Simulation summary

r²SCAN+rVV10 gives a Br atom (in AlBr2; bonded to Al; accepting 3 H bonds from N; one of 2 alike) of the adsorbed product of the step N-H* + AlBr3 → N-AlBr2* + HBr on (NH2 + H)/AlN(10-10) (one Al-NH2 bond per top Al, one N-H bond per top N) (θ = 1.08 nm⁻²) (remark: the product may have lower forms) a d(Br–Al) of 2.40 angstrom, a closest H···acceptor contact distance in hydrogen bonds received from N–H groups of 2.39 angstrom and a vertical position with respect to the top non-H surface atom prior to adsorption of 1.6 angstrom.

r²SCAN+rVV10 predicts that a Br atom (bonded to Al and 2 Ni of the surface) of adsorbed atomic Br on bare NiAl(110) (coverage 1.08 per nm²) has an adsorbate–surface Br–Al bond length of 2.53 angstrom, an adsorbate–surface Br–Ni bond length of 2.55 angstrom and a vertical position with respect to the top non-H surface atom prior to adsorption of 1.9 angstrom.